First-principles data

We ran rev-vdW-DF2 on r²SCAN+rVV10 geometries on one O2 molecule on freestanding O-doped porous graphene (pore of one missing six-atom ring, 6 substitutional O atoms at the rim) (at the penetration transition state) and found that its net spin moment is 2 μB.

We ran HSE06 on an extra hydrogen atom in an interstitial position near the SiO2/SiC(1-100) boundary (4H polytype) (0.9 Å inside a-SiO2 from interface 1, O coordination number 1 (q = +1) and 1 (q = -1)) (remark: one site in one model; the H stays a proton, with its electrons on the stack's own atoms) and found that its net spin moment (charge state 0) is 1 μB, its length of the H atom's shortest bond, to O (charge state 0) is 0.971 Å, its intrinsic atomic orbital (IAO) charge of the H atom (charge state 0) is 0.38 e and its largest Hirshfeld spin of one atom, on C (charge state 0) is 0.56 μB.